1. SnHgSeTe (R3m), sheet, 1 layer: PBEsol+D3 (remark: doubtful: it includes the strain energy of another functional's geometry) formation energy per atom 0.03 eV/atom